compound, space group, theory, V/N [A^3/atom]
Mg₂SiN₄, "P4̄, #81", r2SCAN, 12.2
MgZn₂Se₃, "Cc, #9", r2SCAN, 23.9
La2GaTe, R-3m, r2SCAN+rVV10, 32.5
Sc₂MnNi₃, "P6₃/mmc, #194", r2SCAN, 14.2